Computed values

Compound	Symmetry	Case	Theory	Remark	Result	measured
In₅Al₂Sb₇	Imm2, No. 44	Si_{Sb} defect (site 3 of 4), 1 of 14 replaced	hybrid DFT (HSE06)	-	theoretical largest gap near E_F 0.658 eV; theoretical HOMO-LUMO energy gap ΔE_HL 0.000 eV	-
(100)-oriented double perovskite strontium cobalt tungstate surface	I4/m, No. 87	d_slab = 8.3 Å	DFT-LDA	not the ground state	net magnetic moment μ 0.30 μB/atom	-
(010)-oriented NaMn₃O₆ surface	C2/m, No. 12	d_slab = 16.9 Å	DFT (PBEsol)	-	maximum local spin moment 3.120 μ_B	-
La₃N₂S	P3̄m1, No. 164	-	DFT (PBEsol)	-	min. optical phonon freq. at Γ (imag. as negative) 81.53 cm-1	-
(100)-oriented TbNi₂B₂C surface	I4/mmm, No. 139	d_slab = 5.2 Å	MACE-MPA-0 (machine-learned potential)	-	surface energy γ 1.97 J/m²	-
Ru2PtNiAl4	P4/mmm	-	hybrid DFT (HSE06)	-	theoretical E_gap 0.00 eV	-
Cs₂VF₆	Fm3̄m, No. 225	Cr_{V} defect, 1 of 4 replaced	BEEF-vdW	doubtful: it includes the strain energy of another functional's geometry	substitutional energy 1.16 eV	-
(100)-oriented SrRh₂As₂ surface	P2₁/c, No. 14	d_slab = 8.4 Å	hybrid DFT (HSE06)	-	theoretical E_gap 0.00 eV	-
LiMnPO5	P-1	Ge substituting for P, 1 in 4	hybrid DFT (HSE06)	-	substitutional energy 4.51 eV	-
Pt4Au5	I4/mmm	neutral Au vacancy (next to 6 Au and 6 Pt), 27-atom cell, Pt-rich	SG4	doubtful: it includes the strain energy of another functional's geometry	defect formation energy 1.64 eV	-
Au₈ZnAl₂	P1̄, No. 2	-	hybrid DFT (HSE06)	doubtful: it includes the strain energy of another functional's geometry	formation energy -0.24 eV atom⁻¹	-
Sc₃PdO	Cmcm, No. 63	-	hybrid DFT (HSE06)	-	density of electronic states g(E) within roughly 0.2 eV on either side of the Fermi level 0.639 states/eV per atom	-
(110)-oriented BeTlCl₃ surface	C2/m, No. 12	d_slab = 13.5 Å	hybrid DFT (HSE06)	-	conduction band minimum below the vacuum level 2.20 eV	-
HfPtSi	Pnma, No. 62	Ge_{Si} defect, 1 of 8 replaced	DFT (r2SCAN)	-	length of lattice vector a 6.579 Å; b-axis lattice constant 3.892 Å; cell parameter along the c axis 7.546 Å; ⟨d⟩ from the doped site to its 9 NNs 2.690 Å; relative variation of the volume per atom 0.645 %	-
La₄Ag₃Zn	P4/mmm, No. 123	Au_{Zn} defect, 1 of 4 replaced	optB88-vdW	-	density of electronic states g(E) within roughly 0.4 eV on either side of the Fermi level 1.105 states/eV per atom	-
vanadium(III) chloride	C2/m, No. 12	-	MACE-MPA-0 (machine-learned potential)	doubtful: it includes the strain energy of another functional's geometry	formation energy -1.38 eV atom⁻¹	VCl3 (R-3): formation enthalpy -580.7 kJ/mol (298 K)
ScHfGa₆	P4/mmm, No. 123	V_{Ga}× defect (next to 8 Ga and 4 Hf), 32 atoms/cell	hybrid DFT (HSE06)	-	density of electronic states g(E) within roughly 0.4 eV on either side of the Fermi level 0.282 states/eV per atom	-
Y₂IrSi	C2, No. 5	Pt_{Ir} defect, 1 of 7 replaced	PET-OMAD-S (machine-learned potential)	-	substitutional energy -0.73 eV	-
Mg3AuN	Pm-3m	neutral N vacancy, 40-atom cell, from the pure elements	hybrid DFT (HSE06)	doubtful: it includes the strain energy of another functional's geometry	defect formation energy 1.00 eV	-
(112̄0)-oriented PbGeTeO₆ surface	P312, No. 149	d_slab = 10.2 Å	DFT (r2SCAN)	-	conduction band minimum below the vacuum level 4.52 eV	-
TaMoS3Te	P2/m	-	rVV10	-	formation energy -0.82 eV atom⁻¹	-
Ti₄FeZn	P4/mmm, No. 123	V_{Fe}× defect, 24 atoms/cell	TM	-	density of electronic states g(E) within roughly 0.4 eV on either side of the Fermi level 0.862 states/eV per atom	-
Cu3BiS4	Pmn21	(010) surface, 13.0 Å film	DFT (PBEsol)	-	density of electronic states g(E) within roughly 0.2 eV on either side of the Fermi level 0.727 states/eV per atom	-
barium metatantalate	P4/mmm, No. 123	V_{O}× defect (6-fold site), relative to the pure elements, supercell of 36 atoms	hybrid DFT (HSE06)	doubtful: it includes the strain energy of another functional's geometry	defect formation energy 6.09 eV	-